| Compound | Symmetry | Functional | Remark | Photon energy hν at the 1 per micron onset of direct absorption [eV] | Calculated energy difference ΔE (absorption onset minus band gap) [eV] | Photon energy hν at the 10 per micron onset of direct absorption [eV] | α_direct at λ = 589 nm [per μm] | Theoretical maximum power conversion efficiency of a 0.5 μm thick solar cell from direct absorption [%] |
|---|---|---|---|---|---|---|---|---|
| DyBaRbBr6 | P-31c | r2SCAN+rVV10 shifted to the HSE06 gap | 4f levels left out | 5.82 | 0.10 | 5.87 | 0.00 | 0.0 |